First-principles data

With MEAM (force field), we obtain for hexagonal diamond Si an energy relative to the diamond structure of 2.55 meV/atom.